Formula; Space group; Theory; Remark; Direction-averaged hole mass mh (harmonic mean) [m0]
SrYCuSeTe2; Cmcm; MVS; -; 0.486
NaLi2Sc6Nb3N12; Fmm2, No. 42; PBEsol; doubtful; 1.165